DFT results

LDA gives SnSi3C4 (space group P-43m) (+1.6% uniaxial strain along [111], other dimensions held) a CBM effective mass of 0.55 mₑ.